Calculated properties

Li2AgCd (110) surface (F-43m, #216), 6.9-Å-thick slab by PBEsol -> work function 3.68 eV